{"compound": "TaWO4", "space_group": "Cmmm", "system": "(010) facet, film thickness 10.6 Å", "method": "DFT (PBE)", "remark": "doubtful", "electronic density of states near the Fermi level (within about 0.2 eV) [states/eV per atom]": 0.444}